Calculated properties

Within GGA-PBE, Ge₃N₂O₃ [Cmc2₁] is found to have a mean atomic volume of 11.2 Å3/atom.